Simulation summary

According to r2SCAN+U, at 300 K with vibrations, MnZrO3 in R3c, #161 has a mean atomic volume at T = 300 K including lattice vibrations from r2SCAN with a Hubbard U correction of 12.34 A^3/atom.